{"formula": "PbC2N2H7I2Br", "sg": "P1, triclinic", "xc": "HSE06 with spin-orbit coupling", "linear coefficient of the valence edge's spin splitting in HSE06 [eV Å]": 0.41, "linear coefficient of the conduction edge's spin splitting in HSE06 [eV Å]": 1.68, "overall share of the conduction edge's spins on one axis in HSE06 [%]": 55, "excess of the least direct gap over the band gap with spin-orbit coupling in HSE06 [eV]": 0.00, "overall share of the valence edge's spins on one axis in HSE06 [%]": 55, "valley splitting of the valence edge in HSE06 [meV]": 0.000}